DFT results

| formula | symmetry | system | functional | lowest zone-center optical phonon frequency (negative if imaginary) [1/cm] |
|---|---|---|---|---|
| URhGa5 | P4/mmm | +2.4% uniaxial strain along [100], other dimensions held | r²SCAN | 94.53 |
| YPt3Ge | P4mm | - | GGA-PBEsol | 84.41 |